First-principles data

| compound | space group | case | functional | remark | result |
|---|---|---|---|---|---|
| Ni5Ga2Sb | I4/mmm, #139 | - | r2SCAN meta-GGA | - | lattice constant a 3.741 Å; lattice constant c 14.04 Å; density 9.373 g/cm³; mean distance to the nearest neighbour 2.498 Å; shortest distance between two atoms 2.454 Å |
| La3Sn4Bi | I4/mcm, #140 | Sb substitutional on Bi, 1 in 4 | r2SCAN meta-GGA | - | lattice constant a 8.773 Å; lattice constant c 12.63 Å; mean distance from the doped site to its 6 nearest neighbours 3.209 Å; change in volume per atom -0.343 % |
| SbBrCl3 | P1 | Te substituting for Br (site 1 of 2), 1 in 6 | r2SCAN+D3(BJ) | - | lattice constant a 6.672 Å; lattice constant b 6.983 Å; lattice constant c 7.689 Å; mean distance from the doped site to its nearest neighbour 2.450 Å; change in volume per atom 1.120 % |
| Sc7InN8 | P4/mmm, #123 | - | HSE06 hybrid DFT | - | lattice constant a 3.186 Å; lattice constant c 18.07 Å |
| Sc2V2GeSi | P4mm | - | r2SCAN meta-GGA | - | lattice constant a 3.739 Å; lattice constant c 7.208 Å |
| Sr2PdNi3As4 | P-4m2, #115 | Sb substitutional on As (site 3 of 3), 25% Sb | r2SCAN meta-GGA | - | lattice constant a 4.351 Å; lattice constant c 9.871 Å; mean distance from the doped site to its 5 nearest neighbours 2.619 Å; change in volume per atom 4.944 % |
| ZrTiSe4 | P2/m, #10 | Na substitutional on Zr, 1 in 4 | r2SCAN+rVV10 | - | lattice constant a 5.776 Å; lattice constant b 3.700 Å; lattice constant c 6.561 Å; mean distance from the doped site to its 6 nearest neighbours 2.847 Å; change in volume per atom -2.148 % |
| BaMg6Ag2 | P4/mmm, #123 | - | r2SCAN meta-GGA | doubtful: the k-mesh, or the interpolation on it, may be too coarse | lattice constant a 4.672 Å; lattice constant c 10.24 Å |
| Sr2CuO3 (distrontium cuprate) | Immm, #71 | Ir substitutional on Sr, 1 in 10 | r2SCAN meta-GGA | - | lattice constant a 3.468 Å; lattice constant b 3.911 Å; lattice constant c 12.70 Å; change in volume per atom -0.895 % |
| Zn2InAl3O8 | P1, #1 | Ti substitutional on Al (site 3 of 3), 1 in 6 | DFT (PBEsol) | - | lattice constant a 3.173 Å; lattice constant b 5.558 Å; lattice constant c 8.735 Å; mean distance from the doped site to its 5 nearest neighbours 1.919 Å; change in volume per atom 2.583 % |
| AlB2-type titanium diboride | - | Br substitutional on B, 1 in 16 | r2SCAN meta-GGA | - | lattice constant a 3.110 Å; lattice constant c 3.294 Å; mean distance from the doped site to its 3 nearest neighbours 2.117 Å; change in volume per atom 7.690 % |
| LaCo4Al | P-6m2 | Zr substituting for La, 1 in 6 | DFT (PBEsol) | - | lattice constant a 5.060 Å; lattice constant c 3.826 Å; mean distance from the doped site to its 18 nearest neighbours 3.004 Å; change in volume per atom -1.892 % |
| Cd4ZnSe2Te3 | C2, #5 | Sb substitutional on Te (site 3 of 3), 1 in 9 | r2SCAN meta-GGA | - | lattice constant a 6.265 Å; lattice constant b 31.83 Å; lattice constant c 4.389 Å; mean distance from the doped site to its 4 nearest neighbours 2.702 Å; change in volume per atom -0.151 % |
| Ti3AlN2 | P63/mmc | Bi substituting for Ti (6-fold site), 1 in 24 | r2SCAN meta-GGA | - | lattice constant a 3.016 Å; lattice constant c 18.62 Å; mean distance from the doped site to its 6 nearest neighbours 2.336 Å; change in volume per atom 3.186 % |
| TaIr2Cu | I4/mmm, #139 | Ru substitutional on Ir, 1 in 16 | r2SCAN meta-GGA | - | lattice constant a 4.010 Å; lattice constant c 7.182 Å; mean distance from the doped site to its 12 nearest neighbours 2.734 Å; change in volume per atom -0.098 % |
| SnSiGe2 | P-4m2, #115 | Bi substitutional on Ge (next to 4 Si), 1 in 16 | r2SCAN meta-GGA | - | lattice constant a 4.169 Å; lattice constant c 11.74 Å; mean distance from the doped site to its 4 nearest neighbours 2.710 Å; change in volume per atom 2.806 % |